DFT-PBEsol run on trigonal HgSnSe (P3m1) finished: shear modulus (Hill average) = 12.85 GPa, Young's modulus (Hill average) = 33.68 GPa, elastic constant C11 = 48.24 GPa, elastic constant C12 = 9.84 GPa, elastic constant C13 = 28.04 GPa, elastic constant C33 = 43.22 GPa
DFT-PBEsol run on monoclinic potassium carbodiimide (C2/m) finished: shear modulus (Hill average) = 14.35 GPa, Young's modulus (Hill average) = 37.78 GPa, Poisson's ratio (Hill average) = 0.316, longitudinal speed of sound in a polycrystal = 4.874 km/s, transverse speed of sound in a polycrystal = 2.527 km/s
MACE-MPA-0 (machine-learned potential) run on monoclinic Pt2CuAgGa4 (Pm) finished: shear modulus (Hill average) = 26.75 GPa, Young's modulus (Hill average) = 72.85 GPa, Poisson's ratio (Hill average) = 0.362, longitudinal speed of sound in a polycrystal = 3.438 km/s, transverse speed of sound in a polycrystal = 1.600 km/s, elastic Debye temperature = 209.9 K
SevenNet-0+D3(BJ) (machine-learned potential) run on orthorhombic Cd3Zn2Se5 (Imm2) finished: shear modulus (Hill average) = 14.23 GPa, Young's modulus (Hill average) = 39.30 GPa, Poisson's ratio (Hill average) = 0.381, longitudinal speed of sound in a polycrystal = 3.674 km/s, transverse speed of sound in a polycrystal = 1.612 km/s, elastic Debye temperature = 182.5 K
PET-OMat-S (machine-learned potential) run on tetragonal HfAlN (P4/nmm) finished: shear modulus (Hill average) = 87.78 GPa, Young's modulus (Hill average) = 224.6 GPa, elastic constant C11 = 269.6 GPa, elastic constant C12 = 155.8 GPa, elastic constant C13 = 111.8 GPa, elastic constant C33 = 240.0 GPa
EAM (force field) run on monoclinic FeCo3Ni (P2_1/m) finished: shear modulus (Hill average) = 58.02 GPa, Young's modulus (Hill average) = 155.8 GPa, Poisson's ratio (Hill average) = 0.343, longitudinal speed of sound in a polycrystal = 5.293 km/s, transverse speed of sound in a polycrystal = 2.587 km/s, elastic Debye temperature = 387.2 K
PET-MAD-S 1.6 (machine-learned potential) run on monoclinic SrLuF5 (C2/c) finished: shear modulus (Hill average) = 31.86 GPa, Young's modulus (Hill average) = 85.05 GPa, Poisson's ratio (Hill average) = 0.335, longitudinal speed of sound in a polycrystal = 4.461 km/s, transverse speed of sound in a polycrystal = 2.224 km/s, elastic Debye temperature = 314.6 K
PET-OMAD-S (machine-learned potential) run on monoclinic BeAg2SiS4 (C2), C2 configuration finished: shear modulus (Hill average) = 15.44 GPa, Young's modulus (Hill average) = 42.82 GPa, highest zone-centre vibration of the computed cell = 665.1 cm⁻¹, energy relative to the I-4 order = 96.79 meV/atom, Poisson's ratio (Hill average) = 0.386, longitudinal speed of sound in a polycrystal = 4.446 km/s
PET-OMat-S (machine-learned potential) run on Ba8Te3SeH8 (C2/m) finished: shear modulus (Hill average) = 15.69 GPa, Young's modulus (Hill average) = 40.01 GPa, Poisson's ratio (Hill average) = 0.275, longitudinal speed of sound in a polycrystal = 3.228 km/s, transverse speed of sound in a polycrystal = 1.797 km/s, elastic Debye temperature = 199.1 K
PET-OMat-S (machine-learned potential) run on monoclinic CrFePt2 (C2/m) finished: shear modulus (Hill average) = 105.9 GPa, Young's modulus (Hill average) = 276.7 GPa, highest zone-centre vibration of the computed cell = 268.1 cm⁻¹, energy relative to the Pmm2 order = -5.022 meV/atom, Poisson's ratio (Hill average) = 0.306, longitudinal speed of sound in a polycrystal = 4.938 km/s
DFT-PBEsol run on monoclinic Ag2CdGeS3Se (Cm) finished: shear modulus (Hill average) = 16.89 GPa, Young's modulus (Hill average) = 46.42 GPa, Poisson's ratio (Hill average) = 0.374, longitudinal speed of sound in a polycrystal = 4.026 km/s, transverse speed of sound in a polycrystal = 1.804 km/s
MACE-MPA-0 (machine-learned potential) run on tetragonal SrCoZnGa2 (P4/mmm) finished: shear modulus (Hill average) = 38.72 GPa, Young's modulus (Hill average) = 97.62 GPa, elastic constant C11 = 183.2 GPa, elastic constant C12 = 11.72 GPa, elastic constant C13 = 13.57 GPa, elastic constant C33 = 168.0 GPa
SevenNet-0 (machine-learned potential) run on FeAl2B2 (P4/mbm) finished: shear modulus (Hill average) = 78.17 GPa, Young's modulus (Hill average) = 202.8 GPa, elastic constant C11 = 304.2 GPa, elastic constant C12 = 149.0 GPa, elastic constant C13 = 79.42 GPa, elastic constant C33 = 284.6 GPa
PET-OMAD-S+D3(BJ) (machine-learned potential) run on orthorhombic Na2MgI4 (Cmmm) finished: shear modulus (Hill average) = 9.23 GPa, Young's modulus (Hill average) = 23.08 GPa, Poisson's ratio (Hill average) = 0.251, longitudinal speed of sound in a polycrystal = 2.568 km/s, transverse speed of sound in a polycrystal = 1.481 km/s, elastic Debye temperature = 153.3 K
DFT-PBEsol run on tetragonal Cs2K3AuO2Te (P-4m2) finished: shear modulus (Hill average) = 8.67 GPa, Young's modulus (Hill average) = 22.98 GPa, elastic constant C11 = 38.58 GPa, elastic constant C12 = 8.72 GPa, elastic constant C13 = 13.15 GPa
PET-MAD-S 1.6+D3(BJ) (machine-learned potential) run on monoclinic Ag2HgSiSeTe3 (Cm) finished: shear modulus (Hill average) = 12.06 GPa, Young's modulus (Hill average) = 32.70 GPa, Poisson's ratio (Hill average) = 0.356, longitudinal speed of sound in a polycrystal = 2.904 km/s, transverse speed of sound in a polycrystal = 1.373 km/s, elastic Debye temperature = 149.0 K
MACE-MPA-0 (machine-learned potential) run on RuAg7 (I4/mmm) finished: shear modulus (Hill average) = 35.48 GPa, Young's modulus (Hill average) = 95.07 GPa, highest zone-centre vibration of the computed cell = 162.8 cm⁻¹, Poisson's ratio (Hill average) = 0.340, longitudinal speed of sound in a polycrystal = 3.783 km/s, transverse speed of sound in a polycrystal = 1.863 km/s
PET-MAD-S 1.6 (machine-learned potential) run on In4N2PSb (Amm2) finished: shear modulus (Hill average) = 28.41 GPa, Young's modulus (Hill average) = 76.20 GPa, Poisson's ratio (Hill average) = 0.341, Vickers hardness (empirical estimate) = 4.290 GPa, longitudinal speed of sound in a polycrystal = 4.414 km/s, transverse speed of sound in a polycrystal = 2.168 km/s
PET-MAD-S 1.6+D3(BJ) (machine-learned potential) run on monoclinic Ag2ZnSnSTe3 (Cm) finished: shear modulus (Hill average) = 15.44 GPa, Young's modulus (Hill average) = 41.79 GPa, Poisson's ratio (Hill average) = 0.353, longitudinal speed of sound in a polycrystal = 3.420 km/s, transverse speed of sound in a polycrystal = 1.629 km/s, elastic Debye temperature = 177.4 K
SevenNet-0 (machine-learned potential) run on orthorhombic Ga4Al4P5As3 (Pmm2) finished: shear modulus (Hill average) = 32.42 GPa, Young's modulus (Hill average) = 84.97 GPa, Poisson's ratio (Hill average) = 0.311, Vickers hardness (empirical estimate) = 4.895 GPa, longitudinal speed of sound in a polycrystal = 5.685 km/s, transverse speed of sound in a polycrystal = 2.980 km/s
SevenNet-0 (machine-learned potential) run on hexagonal NdRh6Ge4 (P-6m2) finished: shear modulus (Hill average) = 41.10 GPa, Young's modulus (Hill average) = 114.0 GPa, elastic constant C11 = 222.3 GPa, elastic constant C12 = 144.6 GPa, elastic constant C13 = 144.6 GPa, elastic constant C33 = 205.3 GPa
PET-OMat-S (machine-learned potential) run on tetragonal NbIrGe (P-42m) finished: shear modulus (Hill average) = 61.42 GPa, Young's modulus (Hill average) = 164.3 GPa, elastic constant C11 = 245.2 GPa, elastic constant C12 = 130.6 GPa, elastic constant C13 = 128.4 GPa, elastic constant C33 = 251.9 GPa
MACE-MPA-0 (machine-learned potential) run on orthorhombic Zn8SeTe7 (Pmm2) finished: shear modulus (Hill average) = 20.74 GPa, Young's modulus (Hill average) = 54.16 GPa, Poisson's ratio (Hill average) = 0.305, longitudinal speed of sound in a polycrystal = 3.724 km/s, transverse speed of sound in a polycrystal = 1.971 km/s, elastic Debye temperature = 213.3 K
MACE-MPA-0 (machine-learned potential) run on tetragonal Sr2Cu2ZnO2Se2 (I4/mmm) finished: shear modulus (Hill average) = 23.63 GPa, Young's modulus (Hill average) = 63.50 GPa, elastic constant C11 = 132.3 GPa, elastic constant C12 = 64.72 GPa, elastic constant C13 = 37.63 GPa, elastic constant C33 = 87.36 GPa
PET-OMat-S (machine-learned potential) run on orthorhombic Cs2Rh2NiS4 (Cmcm) finished: shear modulus (Hill average) = 6.16 GPa, Young's modulus (Hill average) = 16.97 GPa, highest zone-centre vibration of the computed cell = 379.8 cm⁻¹, energy relative to the Fmmm order = 0.155 meV/atom, Poisson's ratio (Hill average) = 0.377, longitudinal speed of sound in a polycrystal = 2.593 km/s
MACE-MPA-0 (machine-learned potential) run on orthorhombic Ga3Al4N3As4 (Imm2) (remark: doubtful: it relaxed to a cell whose proportions differ from the given one's by over 8%) finished: shear modulus (Hill average) = 29.06 GPa, Young's modulus (Hill average) = 77.95 GPa, Poisson's ratio (Hill average) = 0.341, Vickers hardness (empirical estimate) = 4.389 GPa, longitudinal speed of sound in a polycrystal = 5.137 km/s, transverse speed of sound in a polycrystal = 2.523 km/s
SevenNet-l3i5 (machine-learned potential) run on trigonal Co7SnAl4 (P-3m1) finished: shear modulus (Hill average) = 38.76 GPa, Young's modulus (Hill average) = 107.8 GPa, elastic constant C11 = 277.6 GPa, elastic constant C12 = 133.9 GPa, elastic constant C13 = 113.7 GPa, elastic constant C33 = 216.3 GPa
PET-OMat-S (machine-learned potential) run on orthorhombic Hf2Ru2SiGe3 (Amm2) finished: shear modulus (Hill average) = 54.74 GPa, Young's modulus (Hill average) = 146.8 GPa, Poisson's ratio (Hill average) = 0.341, longitudinal speed of sound in a polycrystal = 4.697 km/s, transverse speed of sound in a polycrystal = 2.310 km/s, elastic Debye temperature = 304.6 K
WC run on tetragonal La3Mg4Y (P4/mmm) finished: shear modulus (Hill average) = 23.20 GPa, Young's modulus (Hill average) = 58.36 GPa, elastic constant C11 = 52.69 GPa, elastic constant C12 = 34.34 GPa, elastic constant C13 = 33.70 GPa, elastic constant C33 = 52.64 GPa
rigid-ion Morse (force field) run on ZnSc2SnO6 (R3) finished: shear modulus (Hill average) = 85.54 GPa, Young's modulus (Hill average) = 220.5 GPa, elastic constant C11 = 305.1 GPa, elastic constant C12 = 126.4 GPa, elastic constant C13 = 110.2 GPa, elastic constant C33 = 269.1 GPa
rVV10 run on C50H48N6Se2 (P-1) finished: shear modulus (Hill average) = 3.57 GPa, Young's modulus (Hill average) = 9.60 GPa, Poisson's ratio (Hill average) = 0.343
BEEF-vdW run on monoclinic In2TeS4 (C2/m) finished: shear modulus (Hill average) = 6.46 GPa, Young's modulus (Hill average) = 16.32 GPa, Poisson's ratio (Hill average) = 0.264